| formula | symmetry | theory | result | experiment |
|---|---|---|---|---|
| AlB2-type chromium diboride | - | DFT-r2SCAN | lattice constant a 2.981 Å; lattice constant c 3.056 Å | a = 2.969 Å (hexagonal) |
| ordered Cu₂Te₀.₅Se₂.₅ | Pmmn, orthorhombic | DFT (LDA) | density of states within about 0.4 eV of the Fermi level 0.574 states/eV per atom | - |